r2SCAN+rVV10 predicts that a surface F atom (bonded to 2 Zn; level with the surface's top heavy atom; one of 4 alike) of fluorinated wurtzite ZnO(10-10), with 11.9 F per nm² (remark: the surface is metastable, as it has a lower form) has a min. F-Zn bond distance of 1.93 Å and a maximum F–Zn bond length of 1.94 Å.